Computed values

LC-ωPBE-D3(BJ)/SMD//B3LYP-D4 run on the aqueous cleavage of the Ga-O bond of [Ga(OH)3-OSi(OH)3]⁻ (a cluster model of a silicate of Ga) by OH⁻, 3 further explicit waters, etchant at 1 mol/L, hydrolysis (remark: this method missed its lab check; continuum solvation is poor at so high a charge; includes the metal's uptake of water; the metal may hold too few waters; forms with a further bridge, which can be much lower, were left out) finished: Gibbs energy of the transition state relative to the separated reactants (Ga-O breaks, 25 °C) = 33.4 kJ/mol